rev-vdW-DF2//r²SCAN+rVV10 predicts that the etch step *AlCl + HCl(g) → *AlCl-Cl + H (on 1 Cl) (HCl splitting its H-Cl bond; once the site has reacted with 1 HCl) on clean a-Al2O3 surface (initial Al coordination: O at 1.71, O at 1.79, O at 1.82, Cl at 2.11 Å, lateral cell area 1.11 nm²) (remark: not checked against measurements; one patch of a glass that a learned potential made; other bonds change too) has a ΔE_min of the same dissociation, separated reactants → lowest product found, any bonding of -0.87 eV.